First-principles data

transition-state theory on rev-vdW-DF2//r2SCAN+rVV10 gives 1,3-dimethylimidazol-2-ylidene adsorbed on methylated amorphous SiO2 as a model for SiOCH, with 2.8 Si–CH3 nm⁻² and 1.4 OH nm⁻² (1.45 nm² cell) (remark: not checked against measurements; one patch of a glass that a learned potential made; the slab may have a lower form) an Arrhenius E_des for intact molecular desorption at 250 °C of 1.10 eV, a base-10 logarithm of the rate constant for desorption of the intact molecule in s⁻¹ at 150 °C of 4.1, a base-10 logarithm of the rate constant for desorption of the intact molecule in s⁻¹ at 250 °C of 6.6, a base-10 logarithm of the rate constant for desorption of the intact molecule in s⁻¹ at 350 °C of 8.3 and a base-10 logarithm of the rate constant for desorption of the intact molecule in s⁻¹ at 450 °C of 9.5.
transition-state theory on ωB97M-V//r2SCAN+rVV10 predicts that tricarbonyl(1,3-cyclohexadiene)ruthenium adsorbed on OH-terminated amorphous Al2O3 (7.2 OH nm⁻²) (1.11 nm² cell) (remark: not checked against measurements; one patch of a glass that a learned potential made; the slab has a lower form) has an Arrhenius E_des for intact molecular desorption at 250 °C of 0.85 eV, a base-10 logarithm of the rate constant for desorption of the intact molecule in s⁻¹ at 150 °C of 8.2, a base-10 logarithm of the rate constant for desorption of the intact molecule in s⁻¹ at 250 °C of 10.1, a base-10 logarithm of the rate constant for desorption of the intact molecule in s⁻¹ at 350 °C of 11.4 and a base-10 logarithm of the rate constant for desorption of the intact molecule in s⁻¹ at 450 °C of 12.4.
transition-state theory on optB88-vdW//r2SCAN+rVV10 gives dichlorobis(cyclopentadienyl)hafnium adsorbed on a full inhibitor layer of acetic acid (bound by AcOH + NH2* → C2H3O2* + NH3; 4.3 per nm²) on amorphous Si3N4 with 4.3 NH2 and 4.3 NH per nm² (1.16 nm² cell) (remark: not checked against measurements; one patch of a glass that a learned potential made; the slab has a lower form; with estimated vibrations) an Arrhenius E_des for intact molecular desorption at 250 °C of 1.01 eV, a base-10 logarithm of the rate constant for desorption of the intact molecule in s⁻¹ at 150 °C of 5.6, a base-10 logarithm of the rate constant for desorption of the intact molecule in s⁻¹ at 250 °C of 7.9 and a base-10 logarithm of the rate constant for desorption of the intact molecule in s⁻¹ at 350 °C of 9.5.
transition-state theory on r2SCAN+rVV10 predicts that RuO4 adsorbed on a full inhibitor layer of N,N-dimethylaniline (bound by PhNMe2 → C8H10N* + ½ H2; 1.9 per nm²) on bare Ru(0001) (1.57 nm² cell) (remark: not checked against measurements; with estimated vibrations) has an Arrhenius E_des for intact molecular desorption at 250 °C of 2.65 eV, a log₁₀ of the Arrhenius prefactor for desorption of the intact molecule, in s⁻¹, at 250 °C of 17.7, a base-10 logarithm of the rate constant for desorption of the intact molecule in s⁻¹ at 150 °C of -13.9, a base-10 logarithm of the rate constant for desorption of the intact molecule in s⁻¹ at 250 °C of -7.9 and a base-10 logarithm of the rate constant for desorption of the intact molecule in s⁻¹ at 350 °C of -3.8.
transition-state theory on optB88-vdW//r2SCAN+rVV10 predicts that MoF6 adsorbed on a full inhibitor layer of acetic acid (bound by AcOH → C2H3O2* + ½ H2; 7.4 per nm²), less one molecule per cell, on clean (110) surface of tungsten (1.48 nm² cell) (remark: not checked against measurements; each molecule is taken to wait as the bound ion; the adsorbed precursor is ionized, so this holds only at about one per cell; with estimated vibrations) has an Arrhenius E_des for intact molecular desorption at 400 °C of 1.66 eV, a base-10 logarithm of the rate constant for desorption of the intact molecule in s⁻¹ at 250 °C of -0.7, a base-10 logarithm of the rate constant for desorption of the intact molecule in s⁻¹ at 400 °C of 2.9 and a base-10 logarithm of the rate constant for desorption of the intact molecule in s⁻¹ at 550 °C of 5.1.